Relaxed structures from a DFT study of O on Ge's site at the I3 (T2) stacking fault on (0001) in Ge (P63/mmc)

They can include metastable forms, forms that only their symmetry keeps from distorting, and reference structures, such as a clean host or a free molecule. Many lattices were held, and may come from another functional. Learned potentials proposed many of the starting structures, and made any amorphous part.

A periodic cell with the fault and a point defect at one site (191 Ge and 1 O atoms), relaxed in r2SCAN:
192
Lattice="11.9986 -6.9274 0 0 13.8548 0 0 0 26.3789" pbc="T T T"
Ge 6.006 -3.438 0.021
Ge 7.959 0.011 0.017
Ge 5.99 3.491 0.02
Ge 4.038 6.945 0.018
Ge 0 6.97 0.034
Ge 9.954 3.463 0.071
Ge 2.044 10.391 0.072
O 0.011 13.118 0.578
Ge 0.001 13.586 2.374
Ge 10.013 -3.503 2.452
Ge 7.99 -0.053 2.485
Ge 3.997 -0.032 2.452
Ge 1.984 3.425 2.452
Ge 6 3.432 2.487
Ge 9.962 3.392 2.528
Ge -0.001 6.898 2.5
Ge 4.008 6.875 2.485
Ge 8 6.896 2.451
Ge 2.034 10.319 2.529
Ge 5.996 10.36 2.488
Ge 1.954 1.077 3.208
Ge 10.043 8.004 3.206
Ge 8.006 -2.365 3.31
Ge 11.997 -2.347 3.311
Ge 5.995 1.118 3.304
Ge 9.98 1.089 3.337
Ge 3.991 4.563 3.31
Ge 7.989 4.597 3.331
Ge 2.016 8.017 3.338
Ge 6.001 8.045 3.305
Ge 4.007 11.525 3.332
Ge 11.997 4.46 3.387
Ge 1.97 1.104 5.715
Ge 10.028 8.031 5.715
Ge 8.004 -2.348 5.782
Ge 5.995 1.122 5.779
Ge 9.992 1.115 5.805
Ge 0 4.59 5.782
Ge 3.994 4.579 5.782
Ge 7.993 4.595 5.799
Ge 2.007 8.042 5.805
Ge 6.003 8.05 5.78
Ge 0 11.487 5.837
Ge 4.005 11.522 5.799
Ge 10.007 -3.514 6.593
Ge 3.983 -0.016 6.6
Ge 7.991 -0.039 6.623
Ge 1.993 3.413 6.593
Ge 5.996 3.432 6.619
Ge 9.984 3.425 6.639
Ge 0.001 6.896 6.63
Ge 4.008 6.888 6.623
Ge 8.017 6.911 6.6
Ge 2.016 10.352 6.639
Ge 6.004 10.359 6.62
Ge 0 13.814 6.614
Ge 10 -3.49 9.077
Ge 3.991 -0.012 9.082
Ge 7.994 -0.022 9.097
Ge 1.998 3.438 9.078
Ge 5.998 3.444 9.095
Ge 9.993 3.442 9.108
Ge 0 6.908 9.103
Ge 4.004 6.905 9.098
Ge 8.007 6.916 9.082
Ge 2.005 10.369 9.109
Ge 6 10.372 9.095
Ge 0 13.836 9.092
Ge 8.002 -2.331 9.92
Ge 1.996 1.138 9.924
Ge 5.994 1.136 9.921
Ge 9.994 1.133 9.928
Ge -0.001 4.595 9.915
Ge 3.995 4.596 9.92
Ge 7.994 4.607 9.921
Ge 2.003 8.06 9.928
Ge 6.003 8.063 9.922
Ge 10 8.065 9.924
Ge -0.001 11.527 9.923
Ge 4.002 11.535 9.921
Ge 4.002 -2.31 12.377
Ge 8.001 -2.314 12.376
Ge 5.998 1.15 12.377
Ge 9.998 1.15 12.38
Ge 2 1.151 12.378
Ge 0.001 4.613 12.375
Ge 3.999 4.614 12.376
Ge 7.997 4.617 12.377
Ge 2.002 8.077 12.38
Ge 6.002 8.077 12.378
Ge 10 8.078 12.378
Ge 0.001 11.542 12.378
Ge 6 -1.157 13.21
Ge 9.998 -1.156 13.208
Ge 0 2.307 13.207
Ge 3.999 2.307 13.206
Ge 7.997 2.308 13.207
Ge 2 5.771 13.208
Ge 5.998 5.77 13.21
Ge 9.998 5.77 13.206
Ge 0 9.233 13.205
Ge 4.001 9.235 13.207
Ge 8 9.234 13.206
Ge 2 12.697 13.206
Ge 7.998 -4.603 15.684
Ge 1.999 -1.141 15.685
Ge 5.994 -1.142 15.691
Ge 9.996 -1.135 15.688
Ge -0.001 2.324 15.684
Ge 3.999 2.324 15.684
Ge 7.997 2.323 15.688
Ge 2.002 5.793 15.688
Ge 6.003 5.785 15.691
Ge 9.998 5.786 15.685
Ge 0 9.249 15.684
Ge 4 9.25 15.688
Ge 9.998 -5.756 16.51
Ge 3.994 -2.296 16.524
Ge 7.999 -2.291 16.514
Ge 2.001 1.171 16.51
Ge 5.997 1.17 16.517
Ge 9.999 1.178 16.525
Ge 0.001 4.639 16.505
Ge 4.001 4.636 16.514
Ge 8.005 4.631 16.524
Ge 2 8.105 16.525
Ge 6.002 8.098 16.517
Ge 0.001 11.559 16.509
Ge 9.998 -5.743 18.962
Ge 3.985 -2.284 18.983
Ge 7.996 -2.277 18.968
Ge 1.999 1.184 18.962
Ge 5.994 1.183 18.972
Ge 9.999 1.198 18.986
Ge 8.011 4.643 18.983
Ge 11.997 4.646 18.961
Ge -0.001 4.653 18.953
Ge 4 4.65 18.968
Ge 1.997 8.126 18.986
Ge 6.002 8.11 18.972
Ge 5.997 -3.432 19.794
Ge 10.003 -3.429 19.781
Ge 0 0.024 19.779
Ge 3.993 0.029 19.805
Ge 7.998 0.036 19.799
Ge 1.994 3.499 19.782
Ge 6.001 3.495 19.794
Ge 10.017 3.508 19.843
Ge -0.001 6.96 19.796
Ge 3.999 6.962 19.798
Ge 8.005 6.956 19.804
Ge 1.98 10.435 19.843
Ge 0.001 0.086 22.241
Ge 6 -3.421 22.265
Ge 10.004 -3.405 22.25
Ge 3.985 0.036 22.282
Ge 7.997 0.056 22.274
Ge 1.996 3.522 22.251
Ge 5.999 3.506 22.266
Ge 10.047 3.546 22.341
Ge 0 6.978 22.27
Ge 4.002 6.983 22.273
Ge 8.014 6.963 22.281
Ge 1.952 10.474 22.341
Ge 10.003 -5.696 23.11
Ge 3.997 -2.276 23.112
Ge 8 -2.261 23.089
Ge 1.996 1.232 23.112
Ge 5.985 1.199 23.104
Ge 10.004 1.211 23.108
Ge 0.001 4.675 23.097
Ge 3.999 4.667 23.091
Ge 8.001 4.651 23.112
Ge 1.996 8.139 23.107
Ge 6.013 8.126 23.102
Ge -0.001 11.709 23.282
Ge 10.293 -5.75 25.557
Ge 4 -2.261 25.579
Ge 8.004 -2.294 25.552
Ge 1.705 1.177 25.559
Ge 5.925 1.18 25.568
Ge 9.986 1.177 25.574
Ge 3.995 4.637 25.554
Ge 0.001 4.687 25.567
Ge 7.998 4.665 25.58
Ge 2.018 8.107 25.572
Ge 6.071 8.108 25.566
Ge 0.002 11.611 25.869
Ge 10.021 -3.448 26.367
Ge 3.836 0.059 26.368
Ge 1.977 3.479 26.367
Ge 8.16 6.987 26.366

A periodic cell with the fault and a point defect at one site (191 Ge and 1 O atoms), relaxed in r2SCAN:
192
Lattice="11.9986 -6.9274 0 0 13.8548 0 0 0 26.3789" pbc="T T T"
Ge 6.044 -3.49 0.041
Ge 4.052 -0.055 0.029
Ge 8.051 0.038 0.024
Ge 1.912 3.287 0.017
Ge 6.012 3.454 0.03
Ge 10.108 3.63 0.018
Ge 0.017 6.922 0.03
Ge 3.992 6.864 0.025
Ge 2.074 10.376 0.029
Ge 10.01 -3.48 0.068
Ge 8.017 6.924 0.07
Ge 11.818 -6.818 2.206
Ge 5.981 -3.453 2.508
Ge 9.959 -3.431 2.531
Ge 3.941 0.012 2.492
Ge 7.959 0.035 2.494
Ge 11.969 0.011 2.498
Ge 1.968 3.456 2.485
Ge 5.977 3.484 2.498
Ge 9.992 3.497 2.486
Ge 3.949 6.945 2.494
Ge 7.95 6.946 2.532
Ge 1.961 10.437 2.492
Ge 1.869 1.132 3.231
Ge 11.955 4.747 3.231
Ge 3.975 -2.295 3.322
Ge 7.965 -2.27 3.334
Ge 11.977 -2.298 3.331
Ge 5.945 1.177 3.32
Ge 9.969 1.181 3.312
Ge 3.963 4.63 3.313
Ge 7.979 4.631 3.332
Ge 1.952 8.118 3.32
Ge 5.946 8.091 3.335
Ge 9.95 -5.745 3.363
Ge 1.944 1.154 5.737
Ge 11.97 4.668 5.738
Ge 9.962 -5.753 5.829
Ge 3.981 -2.298 5.792
Ge 7.973 -2.286 5.802
Ge 11.981 -2.292 5.8
Ge 5.967 1.169 5.791
Ge 9.975 1.176 5.787
Ge 3.97 4.628 5.787
Ge 7.975 4.625 5.801
Ge 1.971 8.103 5.791
Ge 5.967 8.093 5.804
Ge 11.969 -6.909 6.632
Ge 5.979 -3.451 6.632
Ge 9.976 -3.438 6.634
Ge 3.958 0.017 6.601
Ge 7.974 0.023 6.626
Ge 11.974 0.018 6.624
Ge 1.976 3.46 6.608
Ge 5.973 3.477 6.624
Ge 9.992 3.488 6.609
Ge 3.967 6.939 6.626
Ge 7.967 6.935 6.636
Ge 1.965 10.419 6.6
Ge 11.981 -6.917 9.105
Ge 5.982 -3.454 9.105
Ge 9.98 -3.45 9.106
Ge 3.975 0.012 9.084
Ge 7.982 0.014 9.1
Ge 11.981 0.01 9.098
Ge 1.983 3.465 9.089
Ge 5.982 3.473 9.098
Ge 9.99 3.478 9.09
Ge 3.978 6.936 9.1
Ge 7.978 6.936 9.108
Ge 1.977 10.406 9.084
Ge 9.98 -5.763 9.93
Ge 7.981 -2.297 9.93
Ge 11.986 -2.302 9.924
Ge 1.983 1.162 9.931
Ge 5.978 1.162 9.922
Ge 9.983 1.167 9.924
Ge 3.98 4.624 9.924
Ge 7.986 4.623 9.925
Ge 11.983 4.628 9.931
Ge 1.981 8.095 9.923
Ge 5.978 8.09 9.93
Ge 3.978 11.556 9.919
Ge 9.991 -5.768 12.383
Ge 3.992 -2.304 12.378
Ge 7.992 -2.303 12.382
Ge 11.994 -2.305 12.379
Ge 1.994 1.159 12.384
Ge 5.992 1.158 12.379
Ge 9.993 1.161 12.38
Ge 3.992 4.622 12.38
Ge 7.994 4.621 12.379
Ge 11.992 4.622 12.384
Ge 1.993 8.088 12.379
Ge 5.991 8.086 12.382
Ge 7.991 -4.614 13.209
Ge 11.992 -4.614 13.21
Ge 1.994 -1.151 13.21
Ge 5.994 -1.151 13.21
Ge 9.994 -1.151 13.209
Ge 3.995 2.313 13.21
Ge 7.993 2.312 13.21
Ge 11.993 2.312 13.21
Ge 1.994 5.776 13.21
Ge 5.993 5.775 13.209
Ge 9.992 5.776 13.21
Ge 3.993 9.239 13.211
Ge 8 -4.618 15.687
Ge 2.005 -1.157 15.688
Ge 6.009 -1.157 15.69
Ge 10.003 -1.156 15.688
Ge 0.004 2.308 15.688
Ge 4.006 2.307 15.688
Ge 8.005 2.311 15.69
Ge 2.002 5.768 15.689
Ge 6.004 5.771 15.688
Ge 10.003 5.771 15.688
Ge 0.005 9.233 15.688
Ge 4.007 9.23 15.69
Ge 10.001 -5.773 16.508
Ge 4.01 -2.314 16.509
Ge 8.011 -2.313 16.527
Ge 2.008 1.153 16.513
Ge 6.01 1.153 16.515
Ge 10.006 1.153 16.518
Ge 0.003 4.614 16.523
Ge 4.006 4.616 16.517
Ge 8.005 4.621 16.524
Ge 2.007 8.076 16.515
Ge 6.01 8.077 16.527
Ge 0.007 11.542 16.513
Ge 10.007 -5.778 18.958
Ge 4.021 -2.321 18.958
Ge 8.022 -2.322 18.987
Ge 2.015 1.147 18.965
Ge 6.021 1.148 18.967
Ge 10.014 1.148 18.972
Ge 0.007 4.604 18.98
Ge 4.013 4.609 18.971
Ge 8.015 4.619 18.981
Ge 2.017 8.067 18.968
Ge 6.022 8.069 18.987
Ge 0.014 11.536 18.965
Ge 6.019 -3.474 19.801
Ge 10.019 -3.49 19.834
Ge 0.007 -0.003 19.774
Ge 4.022 -0.013 19.78
Ge 8.02 -0.009 19.806
Ge 2.014 3.455 19.799
Ge 6.016 3.457 19.798
Ge 10.014 3.457 19.799
Ge 0.015 6.918 19.798
Ge 4.019 6.915 19.806
Ge 8.033 6.925 19.835
Ge 2.023 10.38 19.78
Ge 0.004 0 22.239
Ge 4.035 -0.021 22.248
Ge 2.038 10.374 22.248
Ge 6.03 -3.479 22.275
Ge 10.028 -3.515 22.326
Ge 8.031 -0.012 22.283
Ge 2.016 3.452 22.275
Ge 6.021 3.455 22.272
Ge 10.019 3.458 22.275
Ge 0.021 6.916 22.272
Ge 4.027 6.908 22.283
Ge 8.059 6.931 22.328
Ge 2.021 1.12 23.049
Ge 0.042 11.546 23.047
Ge 4.031 -2.326 23.095
Ge 8.028 -2.327 23.115
Ge 6.022 1.143 23.099
Ge 10.029 1.155 23.113
Ge 0.014 4.609 23.114
Ge 4.015 4.594 23.112
Ge 8.016 4.613 23.114
Ge 2.022 8.07 23.099
Ge 6.029 8.067 23.115
Ge 10.067 -5.811 23.275
Ge 1.979 0.88 25.495
Ge 0.226 11.703 25.494
Ge 4.068 -2.348 25.565
Ge 8.029 -2.307 25.58
Ge 11.994 -2.328 25.583
Ge 6.022 1.149 25.567
Ge 10.069 1.253 25.582
Ge 3.949 4.51 25.581
Ge 8.014 4.632 25.583
Ge 2.017 8.067 25.567
Ge 6.013 8.054 25.581
Ge 10.135 8.001 25.825
O 0.664 -0.382 25.867
